1. adsorbed CH3OH on Mo(110) with preadsorbed I at 5.3 atoms/nm², 1.12 nm² cell: rev-vdW-DF2 (remark: this method missed its lab check on clean surfaces; the layer rearranges into a higher form than its reference, and a lower one may exist) adsorption energy (negative values indicate binding) -0.70 eV, E_ads − E_ads(clean surface), positive if weaker 0.14 eV
2. cubic ordered AlSb0.125As0.875 [F-43m], chlorine dopant on an antimony site, an ordered alloy, in the growth that favours it most, with chemical potentials relative to the elements of -2.37 eV for Cl and -0.54 eV for Sb: r2SCAN with HSE06 band edges (remark: not checked against measurements) energy of formation for net charge +2 with the electron chemical potential at the VBM -0.02 eV, energy of formation for net charge +1 with the electron chemical potential at the VBM 1.23 eV, energy of formation for net charge 0 with the electron chemical potential at the VBM 2.65 eV, midgap formation energy 1.63 eV